Computed values

r2SCAN with HSE06 band edges predicts that As on Ga's site in zinc-blende GaP (F-43m) has a highest thermodynamically stable charge state of 2 e and a lowest stable defect charge state of -1 e. LAK on r2SCAN geometries predicts that an In atom (bonded to 5 O; 3.50 Å from the defect) at an O vacancy holding one H (charge +1; as H on metal; the missing O was bonded to 1 In and 2 Ga; nearest metals Ga at 2.1 Å, In at 2.3 Å, Ga at 2.7 Å, Ga at 3.3 Å and In at 3.5 Å) in amorphous indium-gallium oxide (3:1 In:Ga) (remark: such values missed their lab check, which had only other elements; a learned potential made the glass) has a ¹¹⁵In NMR quadrupolar coupling parameter C_Q of -193 MHz. RPBE on rescaled r2SCAN geometries gives a freestanding 1.28-nm-thick (0001)-oriented thin film of tungsten carbide (P-6m2, hexagonal) (9 atomic planes, both outermost planes W, [11-20] transport at 300 K) (remark: not checked against measurements) a ballistic conductance per unit width G/W of 6.66 G₀/nm, a ballistic conductance per unit cross-sectional area of 0.401 ×10¹⁵ S/m², a ballistic conductance per unit area normalised by its bulk value of 1.46 and a conductivity relative to bulk at the same constant relaxation time of 1.48. ωB97M(2)//PBE0-D3(BJ) predicts that the gas-phase reaction P(OEt)3 + H2O → P(OH)(OEt)2 + EtOH (remark: not checked against measurements) has a reaction enthalpy change, ΔH<sub>rxn</sub> (298 K) of 11.3 kJ mol⁻¹. transition-state theory on r2SCAN+rVV10 (no better than guessing on published processes) predicts that the initial uptake of RuO4 after the inhibitor trichloro(propyl)silane (100 Pa; a layer with a one-molecule gap in each cell wherever it stays) on adsorbate-free Cu(111) against model SiOCH (methylated a-SiO<sub>2</sub>, 2.8 Si-bound CH<sub>3</sub> and 1.4 OH per square nanometre) (p<sub>precursor</sub> = 10 Pa) (remark: this method missed its lab check on sticking probabilities; first steps on ideal surfaces, not a film's selectivity; one patch of a glass that a learned potential made; the slab may have a lower form; this approach missed its lab check on selectivity; uptake on Cu(111) may be too high; uptake on SiOCH may be too low) has a log10 of the uptake selectivity for Cu(111) over SiOCH (ratio of rates) at 150 °C of 13.2 and a log10 of the uptake selectivity for Cu(111) over SiOCH (ratio of rates) at 250 °C of 11.5. ωB97M-V//ωB97X-D3(BJ) gives the electron-attachment-induced fragmentation of vapor-phase YOBr into YBr⁻ and neutral O (remark: not checked against measurements) a thermochemical threshold at 0 K of 5.98 eV. hybrid DFT (HSE06) gives a S substitutional on O in IGZO (P2/m, monoclinic) (Ga and Zn ordered in rows, charge +1, spin 1/2, on the O site with 2 Ga and 2 Zn at a mean 2.03 Å, about Cs symmetry, nucleus: O with 2 Ga at 1.89 Å and 1 Zn at 2.02 Å, 2.92 Å from the atom with the most spin) (remark: this charge is never the stable one) a local p-channel spin population (PAW-sphere projection) of 0.032 electrons. B2GP-PLYP-D3(BJ)//ωB97X-D3(BJ) predicts that the gas-phase dissociative ionization e⁻ + BMe3(AsH3) → BMe2(AsH3)⁺ + CH3 + 2 e⁻ (remark: not checked against measurements) has a thermochemical threshold at 0 K of 9.20 eV. ωB97M-V//ωB97X-D3(BJ) predicts that gaseous Si(GeH3)(OMe)3 (name: (germyl)trimethoxysilane) (remark: not checked against measurements) has a vertical ionization energy of 9.64 eV and an adiabatic ionization energy (AIE) of 8.50 eV. dielectric-dependent range-separated hybrid r2SCAN predicts that an adatom of H on free-standing monolayer GaSe (remark: the same atoms are lower as another defect; such values missed their lab check) has a trap level E<sub>t</sub> − E<sub>v</sub> (1+/1-) of 2.24 eV, a trap depth E<sub>c</sub> − E<sub>t</sub> (1+/1-) of 1.50 eV and a (+1/-1) charge transition level relative to the vacuum level of -4.55 eV. BEEF-vdW on rescaled rev-vdW-DF2 geometries gives Sb in place of one Co atom 0.9 Å below the Co/Si-terminated CoSi(100) surface (Sb relaxes off the site) (remark: the same calculation in rev-vdW-DF2 missed its lab check on pure metals; the clean slab may be magnetic) a reaction energy for substituting Sb for Co, consuming SbH<sub>3</sub>(g) and releasing 3/2 H<sub>2</sub>(g) and ferromagnetic Co(s) of -1.02 eV. scalar-relativistic ωB97M-V predicts that a pair of neutral Sc and Cr atoms in vacuum (lowest potential curve found, separated-atom asymptote set to zero) (remark: not checked against measurements) has a pair potential V(r) at r = 1.1 Å of 37.68 eV, a pair potential V(r) at r = 1.2 Å of 22.75 eV, a pair potential V(r) at r = 1.3 Å of 13.48 eV, a pair potential V(r) at r = 1.4 Å of 7.643 eV, a pair potential V(r) at r = 1.5 Å of 4.206 eV and a pair potential V(r) at r = 1.6 Å of 2.344 eV. HSE06 ΔSCF on r2SCAN geometries predicts that a Zn atom (with a share of the trapped electrons; neighbours O at 1.95 and 1.96 Å; H at 2.00 Å; nearest metal Zn at 2.46 Å; 1.44 Å from the defect) at an O vacancy holding one H (charge -1; as H on metal; the missing O was bonded to 4 Zn; nearest metals Zn at 1.4 Å, Zn at 1.6 Å, Zn at 1.8 Å, Zn at 2.2 Å and Zn at 3.6 Å) in amorphous Ga-Zn oxide (Ga:Zn = 1:5) (remark: not checked against measurements; a learned potential made the glass; metals trap two of the electrons, and in HSE06 such forms are almost never as stable as charge +1; without the cell's charged background, about 0.2 eV higher per unit of positive charge) has a core-electron binding energy shift ΔCEBE of Zn 2p from the Zn mean in the defect-free film of 0.18 eV. LAK + a wind-force scattering model predicts that the exchange of a host Si atom with a neighboring Si vacancy in platinum silicide (Pnma, orthorhombic) (jump vector (-0.36, -0.5, -0.17) in fractional coordinates, jump length 2.86 Å) (remark: the same calculation in r2SCAN missed its lab check; the crystal distorts easily, so it may depend on the cell; its sign is often wrong in transition metals) has a wind effective charge–resistivity product K for current along the hop direction (negative if the atom is pushed with the electrons) of -84 μΩ-cm. DFT (r2SCAN) predicts that an O substitutional on C in 4H-silicon carbide (P6<sub>3</sub>mc, hexagonal) (lattice site of multiplicity 2 and Wyckoff letter b, bonded to 4 Si, bond lengths averaging 1.88 Å) has a Bader charge on O for defect charge state q = +2 of -1.69 e, a Bader charge on O for defect charge state q = +1 of -1.72 e and a Bader charge on O for defect charge state q = 0 of -1.77 e. r2SCAN-D4//ωB97X-D3(BJ) gives ion-pair production in the gas phase (e + C<sub>2</sub>H<sub>5</sub>I → CH<sub>2</sub>I⁺ + CH<sub>3</sub>⁻ + e) (parent molecule: iodoethane) (remark: not checked against measurements) a thermochemical threshold at 0 K of 12.10 eV.